Calculated properties

gaseous InMe3(SMe2), name: (dimethyl sulfide)trimethylindium by B2GP-PLYP-D3(BJ)//ωB97X-D3(BJ) (remark: not checked against measurements; the ion is at best metastable) -> anion vertical detachment energy (the anion is in loosely held pieces) 1.10 eV
gaseous NiMe2, name: dimethylnickel by PBE0-D3(BJ)//ωB97X-D3(BJ) (remark: not checked against measurements) -> anion vertical detachment energy 1.56 eV